Computed values

With r2SCAN+rVV10, we obtain for HfCp(NMe2)3 adsorbed on Si(100)-(2×1), with one F on each dimer atom (associative (non-dissociative) adsorption at 0.85 nm⁻²) (remark: partly dissociated, with a bond stretched by over 18%; at best metastable, as a reacted form is lower in r2SCAN+rVV10) a d_min(Hf_ads-F_surf) of 2.28 angstrom, a d_min(N_ads-Si_surf) of 1.85 angstrom, a largest change in Hf-N bond length on adsorption of 0.401 angstrom, a largest change in Hf-C bond length on adsorption of -0.071 angstrom and a largest change in C-N bond length on adsorption of 0.043 angstrom.
With r2SCAN+rVV10, we obtain for Hf(NEtMe)4 adsorbed on fluorinated monoclinic ZrO2(-111), with 18.0 F per nm² (associative (non-dissociative) adsorption at 0.75 nm⁻²) (remark: partly dissociated, with a bond stretched by over 18%; the surface is metastable, as it has a lower form; a bond of the surface opens) a d_min(Hf_ads-F_surf) of 2.30 angstrom, a d_min(N_ads-Zr_surf) of 2.15 angstrom, a largest change in Hf-N bond length on adsorption of 0.401 angstrom, a largest change in C-N bond length on adsorption of 0.053 angstrom and a largest change in C-H bond length on adsorption of -0.012 angstrom.